First-principles data

The reaction [C7H5O]* + Ru(EtCp)2 → EtCp* + [C7H5O]Ru(EtCp)* (Ru(EtCp)2 = bis(ethylcyclopentadienyl)ruthenium) at a full inhibitor layer of benzaldehyde (bound by benzaldehyde → C7H5O* + ½ H2; 2.5 per nm²), less one molecule per cell, on clean (0001) surface of ruthenium (1.57 nm² surface unit cell) was studied in rev-vdW-DF2//r²SCAN+rVV10 (remark: not checked against measurements), where its transition-state energy relative to the separated reactants equals 1.92 eV, its activation energy E_a referenced to the adsorbed state equals 2.96 eV and its ΔE, separated reactants → adsorbed products equals 0.95 eV.
The reaction MoCl5 → MoCl5* (between the inhibitors) at a full inhibitor layer of butylamine (bound by BuNH2 → C4H10N* + ½ H2; 6.1 per nm²), less one molecule per cell, on clean (110) surface of tungsten (1.48 nm² surface unit cell) was studied in rev-vdW-DF2//r²SCAN+rVV10 (remark: not checked against measurements; the top may be a constrained point on the way into the layer), where its transition-state energy relative to the separated reactants equals -0.57 eV.